{"formula": "a-InGaO (In:Ga = 2:1)", "case": "O atom (bonded to 2 In and 1 Ga; 3.60 Å from the defect) at an O vacancy (charge +2; the missing O was bonded to 3 Ga; nearest metals Ga at 2.2 Å, Ga at 2.5 Å, Ga at 2.6 Å, Ga at 2.8 Å and Ga at 3.1 Å)", "xc": "LAK on r2SCAN geometries", "remark": "such values missed their lab check; a learned potential made the glass; the structure isn't a minimum in HSE06", "oxygen-17 quadrupolar coupling C_Q [MHz]": 4.55}
{"formula": "a-GaZnO (Ga:Zn = 1:1)", "case": "O atom (bonded to 2 Ga and 1 Zn; 2.79 Å from the defect) at an O vacancy (charge 0; the missing O was bonded to 2 Ga and 1 Zn; nearest metals Ga at 1.2 Å, Ga at 1.6 Å, Zn at 2.1 Å, Zn at 2.8 Å and Ga at 3.2 Å)", "xc": "r2SCAN meta-GGA", "remark": "such values missed their lab check; a learned potential made the glass", "oxygen-17 quadrupolar coupling C_Q [MHz]": 4.39, "asymmetry parameter η of the electric field gradient tensor": 0.60}
{"formula": "amorphous InGaZnO_x (In/Ga/Zn molar ratio 2/3/1)", "case": "O atom (bonded to 2 In and 2 Zn at 1.95 to 2.21 Å), melt-quench model no. 3, without defects", "xc": "r2SCAN with semicore states", "remark": "such values missed their lab check; a learned potential made the glass; the sign means little, as η is near 1", "oxygen-17 quadrupolar coupling C_Q [MHz]": -1.91}
{"formula": "a-InGaO (In:Ga = 1:5)", "case": "O atom (bonded to 2 Ga; 3.20 Å from the defect) at an O vacancy holding two H (charge 0; as two H on metals; the missing O was bonded to 3 Ga; nearest metals Ga at 1.9 Å, Ga at 1.9 Å, Ga at 2.1 Å, Ga at 3.1 Å and Ga at 3.6 Å)", "xc": "r2SCAN meta-GGA", "remark": "such values missed their lab check; a learned potential made the glass", "oxygen-17 quadrupolar coupling C_Q [MHz]": 5.75, "asymmetry parameter η of the electric field gradient tensor": 0.35}
{"formula": "a-InGaO (In:Ga = 3:1)", "case": "O atom (bonded to 3 In at 2.08 to 2.24 Å), melt-quench model no. 6, without defects", "xc": "LAK on r2SCAN geometries", "remark": "such values missed their lab check; a learned potential made the glass", "oxygen-17 quadrupolar coupling C_Q [MHz]": 4.54}
{"formula": "amorphous In-Zn oxide (In:Zn = 2:1)", "case": "O atom (bonded to 3 In; 3.34 Å from the defect) at an O vacancy with one H 3.3 Å away (charge -1; as H on metal; the missing O was bonded to 3 In and 1 Zn; the metals nearest to the vacant site are In at 1.8 Å, In at 1.9 Å, In at 2.0 Å, In at 3.4 Å and In at 3.5 Å)", "xc": "LAK on r2SCAN geometries", "remark": "such values missed their lab check; a learned potential made the glass; metals trap two of the electrons, and in HSE06 such forms are almost never as stable as charge +1", "oxygen-17 quadrupolar coupling C_Q [MHz]": 3.12}
{"formula": "amorphous In-Ga-Zn oxide (In:Ga:Zn = 2:1:3)", "case": "O atom (bonded to 3 In; 2.97 Å from the defect) at an O vacancy (charge +2; the missing O was bonded to 3 In and 1 Zn; nearest metals In at 2.1 Å, In at 2.4 Å, In at 2.7 Å, Zn at 2.8 Å and Zn at 3.4 Å)", "xc": "LAK on r2SCAN geometries", "remark": "such values missed their lab check; a learned potential made the glass; includes a lasting rearrangement of the glass", "oxygen-17 quadrupolar coupling C_Q [MHz]": 4.33}
{"formula": "amorphous InGaZnO_x (In/Ga/Zn molar ratio 3/1/1)", "case": "O atom (bonded to 3 In at 2.07 to 2.15 Å), melt-quench model no. 6, without defects", "xc": "r2SCAN with semicore states", "remark": "such values missed their lab check; a learned potential made the glass", "oxygen-17 quadrupolar coupling C_Q [MHz]": 5.44}
{"formula": "a-GaZnO (Ga:Zn = 2:1)", "case": "O atom (bonded to 2 Ga and 1 Zn; 2.77 Å from the defect) at interstitial H (charge -1; as a hydroxyl; nearest metals Ga at 2.4 Å, Zn at 2.7 Å, Ga at 2.8 Å, Ga at 3.0 Å and Ga at 3.0 Å)", "xc": "LAK on r2SCAN geometries", "remark": "such values missed their lab check; a learned potential made the glass; metals trap two of the electrons", "oxygen-17 quadrupolar coupling C_Q [MHz]": 3.17}
{"formula": "a-InZnO (In:Zn = 5:1)", "case": "O atom (bonded to 3 In and 1 Zn at 2.01 to 2.22 Å), melt-quench model no. 7, without defects", "xc": "LAK on r2SCAN geometries", "remark": "such values missed their lab check; a learned potential made the glass", "oxygen-17 quadrupolar coupling C_Q [MHz]": -1.78}
{"formula": "amorphous InGaZnO_x (In/Ga/Zn molar ratio 5/1/6)", "case": "O atom (bonded to 2 In and 2 Zn; 2.91 Å from the defect) at interstitial H (charge +1; as a hydroxyl; nearest metals Ga at 2.4 Å, In at 2.6 Å, Zn at 2.9 Å, In at 3.1 Å and In at 3.2 Å)", "xc": "HSE06 on r2SCAN geometries", "remark": "such values missed their lab check; a learned potential made the glass", "oxygen-17 quadrupolar coupling C_Q [MHz]": 4.08}
{"formula": "amorphous InGaZnO_x (In/Ga/Zn molar ratio 2/1/2)", "case": "O atom (bonded to 2 Ga and 1 Zn; 3.82 Å from the defect) at interstitial H (charge +1; as a hydroxyl; nearest metals Zn at 2.5 Å, In at 2.7 Å, Zn at 2.7 Å, In at 2.8 Å and In at 3.5 Å)", "xc": "LAK on r2SCAN geometries", "remark": "such values missed their lab check; a learned potential made the glass; includes a lasting rearrangement of the glass", "oxygen-17 quadrupolar coupling C_Q [MHz]": 4.37}
{"formula": "amorphous In-Ga-Zn oxide (In:Ga:Zn = 5:1:3)", "case": "O atom (bonded to 1 In and 3 Zn at 2.01 to 2.10 Å), defect-free, quenched sample 6", "xc": "r2SCAN with semicore states", "remark": "such values missed their lab check; a learned potential made the glass", "oxygen-17 quadrupolar coupling C_Q [MHz]": 3.78}
{"formula": "amorphous In-Zn oxide (In:Zn = 1:2)", "case": "O atom (bonded to 1 In and 3 Zn; 3.18 Å from the defect) at an O vacancy holding two H (charge 0; as two H on metals; the missing O was bonded to 2 In and 2 Zn; nearest metals Zn at 1.9 Å, In at 2.4 Å, Zn at 2.6 Å, In at 2.8 Å and Zn at 3.0 Å)", "xc": "r2SCAN meta-GGA", "remark": "such values missed their lab check; a learned potential made the glass", "oxygen-17 quadrupolar coupling C_Q [MHz]": -2.38, "asymmetry parameter η of the electric field gradient tensor": 0.70}
{"formula": "amorphous In-Zn oxide (In:Zn = 1:3)", "case": "O atom (bonded to 4 Zn; 3.22 Å from the defect) at interstitial H (charge +1; as a hydroxyl; nearest metals Zn at 2.4 Å, Zn at 2.5 Å, Zn at 2.7 Å, In at 2.8 Å and Zn at 3.0 Å)", "xc": "r2SCAN meta-GGA", "remark": "such values missed their lab check; a learned potential made the glass", "oxygen-17 quadrupolar coupling C_Q [MHz]": -2.12, "asymmetry parameter η of the electric field gradient tensor": 0.88}
{"formula": "amorphous InGaZnO4", "case": "O atom (neighbours Ga at 1.85 Å (which has 4 O), Zn at 1.91 Å (4 O), In at 2.16 Å (5 O); 1.68 Å from the defect) at an O vacancy (charge +2; the missing O was bonded to 1 In, 1 Ga and 2 Zn; nearest metals Zn at 1.9 Å, Ga at 2.0 Å, Zn at 2.4 Å, In at 2.5 Å and Ga at 3.2 Å)", "xc": "r2SCAN meta-GGA", "remark": "such values missed their lab check; a learned potential made the glass", "oxygen-17 quadrupolar coupling C_Q [MHz]": 4.27, "asymmetry parameter η of the electric field gradient tensor": 0.71}
{"formula": "a-GaZnO (Ga:Zn = 5:1)", "case": "O atom (bonded to 3 Ga at 1.87 to 1.91 Å), melt-quench model no. 7, without defects", "xc": "r2SCAN with semicore states", "remark": "such values missed their lab check; a learned potential made the glass", "oxygen-17 quadrupolar coupling C_Q [MHz]": 5.93}
{"formula": "amorphous In-Ga-Zn oxide (In:Ga:Zn = 3:2:1)", "case": "O atom (bonded to 2 In and 2 Zn; 3.69 Å from the defect) at interstitial H (charge +1; as a hydroxyl; nearest metals Zn at 2.4 Å, In at 2.5 Å, Zn at 2.5 Å, Ga at 2.6 Å and Zn at 2.7 Å)", "xc": "r2SCAN meta-GGA", "remark": "such values missed their lab check; a learned potential made the glass", "oxygen-17 quadrupolar coupling C_Q [MHz]": 2.10, "asymmetry parameter η of the electric field gradient tensor": 0.56}
{"formula": "amorphous InGaZnO_x (In/Ga/Zn molar ratio 4/1/1)", "case": "O atom (bonded to 1 In, 1 Ga and 2 Zn at 1.90 to 2.16 Å), melt-quench model no. 6, without defects", "xc": "LAK on r2SCAN geometries", "remark": "such values missed their lab check; a learned potential made the glass", "oxygen-17 quadrupolar coupling C_Q [MHz]": -2.98}
{"formula": "a-InGaO (In:Ga = 1:2)", "case": "O atom (bonded to 1 In and 2 Ga at 1.85 to 2.21 Å), melt-quench model no. 6, without defects", "xc": "r2SCAN with semicore states", "remark": "such values missed their lab check; a learned potential made the glass", "oxygen-17 quadrupolar coupling C_Q [MHz]": 5.16}
{"formula": "amorphous InGaZnO_x (In/Ga/Zn molar ratio 1/1/2)", "case": "O atom (bonded to 1 In, 1 Ga and 2 Zn; 2.44 Å from the defect) at interstitial H (charge -1; as H on metal; nearest metals Ga at 1.7 Å, Zn at 2.2 Å, In at 2.2 Å, Zn at 2.8 Å and In at 3.1 Å)", "xc": "HSE06 on r2SCAN geometries", "remark": "such values missed their lab check; a learned potential made the glass; usually not the lowest form at this charge", "oxygen-17 quadrupolar coupling C_Q [MHz]": -1.86}
{"formula": "amorphous InGaZnO_x (In/Ga/Zn molar ratio 1/2/1)", "case": "O atom (bonded to 2 Ga and 2 Zn at 1.89 to 2.18 Å), melt-quench model no. 8, without defects", "xc": "r2SCAN with semicore states", "remark": "such values missed their lab check; a learned potential made the glass", "oxygen-17 quadrupolar coupling C_Q [MHz]": 2.82}
{"formula": "amorphous In-Ga-Zn oxide (In:Ga:Zn = 10:1:1)", "case": "O atom (bonded to 3 In and 1 Zn; 3.08 Å from the defect) at an O vacancy (charge 0; the missing O was bonded to 3 In; nearest metals In at 2.1 Å, In at 2.2 Å, In at 2.8 Å, In at 3.6 Å and In at 3.6 Å)", "xc": "r2SCAN meta-GGA", "remark": "such values missed their lab check; a learned potential made the glass; it may ionize in a larger cell; includes a lasting rearrangement of the glass", "oxygen-17 quadrupolar coupling C_Q [MHz]": -2.66, "asymmetry parameter η of the electric field gradient tensor": 0.25}
{"formula": "a-GaZnO (Ga:Zn = 1:5)", "case": "O atom (bonded to 4 Zn; 2.80 Å from the defect) at interstitial H (charge +1; as a hydroxyl; nearest metals Zn at 2.4 Å, Zn at 2.5 Å, Zn at 2.6 Å, Zn at 2.8 Å and Zn at 2.8 Å)", "xc": "r2SCAN meta-GGA", "remark": "such values missed their lab check; a learned potential made the glass", "oxygen-17 quadrupolar coupling C_Q [MHz]": 2.03, "asymmetry parameter η of the electric field gradient tensor": 0.83}
{"formula": "amorphous In-Zn oxide (In:Zn = 1:1)", "case": "O atom (bonded to 2 In and 2 Zn; 3.86 Å from the defect) at an O vacancy holding two H (charge 0; as two H on metals; the missing O was bonded to 3 In and 1 Zn; nearest metals Zn at 1.9 Å, In at 2.1 Å, In at 2.2 Å, In at 2.8 Å and In at 3.0 Å)", "xc": "HSE06 on r2SCAN geometries", "remark": "such values missed their lab check; a learned potential made the glass", "oxygen-17 quadrupolar coupling C_Q [MHz]": 4.97}
{"formula": "amorphous In-Ga-Zn oxide (In:Ga:Zn = 1:1:4)", "case": "O atom (bonded to 1 In and 3 Zn; 2.95 Å from the defect) at an O vacancy holding one H (charge -1; as H on metal; the missing O was bonded to 1 Ga and 2 Zn; nearest metals Ga at 1.6 Å, Zn at 1.7 Å, Zn at 2.3 Å, Zn at 3.1 Å and Zn at 3.2 Å)", "xc": "r2SCAN meta-GGA", "remark": "such values missed their lab check; a learned potential made the glass; metals trap two of the electrons, and in HSE06 such forms are almost never as stable as charge +1; the sign means little, as η is near 1", "oxygen-17 quadrupolar coupling C_Q [MHz]": 2.16, "asymmetry parameter η of the electric field gradient tensor": 1}
{"formula": "amorphous InGaZnO_x (In/Ga/Zn molar ratio 1/3/6)", "case": "O atom (bonded to 2 Ga and 2 Zn; 3.70 Å from the defect) at an O vacancy (charge +2; the missing O was bonded to 1 Ga and 3 Zn; nearest metals Zn at 2.0 Å, Zn at 2.5 Å, Zn at 2.8 Å, Zn at 2.8 Å and Ga at 3.0 Å)", "xc": "LAK on r2SCAN geometries", "remark": "such values missed their lab check; a learned potential made the glass; includes a lasting rearrangement of the glass", "oxygen-17 quadrupolar coupling C_Q [MHz]": 1.06}
{"formula": "amorphous InGaZnO_x (In/Ga/Zn molar ratio 1/4/1)", "case": "O atom (bonded to 1 In and 2 Ga; 3.48 Å from the defect) at interstitial H (charge -1; as a hydroxyl; nearest metals Ga at 2.3 Å, Ga at 2.4 Å, Ga at 2.6 Å, Ga at 2.7 Å and Ga at 2.8 Å)", "xc": "r2SCAN meta-GGA", "remark": "such values missed their lab check; a learned potential made the glass; metals trap two of the electrons, and in HSE06 such forms are almost never as stable as charge +1; includes a lasting rearrangement of the glass", "oxygen-17 quadrupolar coupling C_Q [MHz]": 6.73, "asymmetry parameter η of the electric field gradient tensor": 0.17}